DFT results

low-temperature LaIr₂Si₂(001), slab: large
functional: r2SCAN meta-GGA
N₂ adsorption energy (r2SCAN): -1.08 eV

TiSi₁₅C₁₆(10-10) (P3m1)
functional: r2SCAN meta-GGA
N₂ adsorption energy (r2SCAN): -0.66 eV